When a surface Zr atom (bonded to 6 O, and to O of the adsorbate; 1.7 Å below the adsorbate-free surface's top heavy atom) beside intact adsorbed EtOH on hydroxylated m-ZrO2(-111) at a bridging OH coverage of 4.5 nm⁻² (adsorbed at a surface density of 0.75 × 10¹⁴ per cm²) is calculated with PBEsol ΔSCF on r²SCAN+rVV10 geometries (remark: its lab check passed, but had no case like this; a bond of the surface opens; less sure for a transition metal in a compound), the Zr 3d5/2 CLS relative to the substrate component is 0.04 eV.